Simulation summary

Task: estimate the DFT (PBEsol) result for Pd3InSn2 [P-6m2] (remark: doubtful).
Answer: energy relative to the P6/mmm order with 60% unlike pairs 47.80 meV/atom